{"formula": "amorphous SiO2 with 4.1 OH per nm²", "case": "reaction O-[C4H12NSi]* + HfCl4 → O-HfCl3* + [C4H12NSi]Cl at a full inhibitor layer of bis(dimethylamino)dimethylsilane (bound by SiMe2(NMe2)2 + H* → SiC4H12N* + C2H7N; 2.1 per nm²), 1.45 nm² cell, gas at 10 Pa", "xc": "transition-state theory on r²SCAN+rVV10", "remark": "not checked against measurements; from a constrained structure, not a true saddle; one patch of a glass that a learned potential made; the slab has a lower form; with estimated vibrations", "log10 of the prefactor of the reaction from the adsorbed state in s⁻¹ at 250 °C": 13.1, "log10 of the forward rate constant from the adsorbed state (s⁻¹) at 250 °C": 0.0}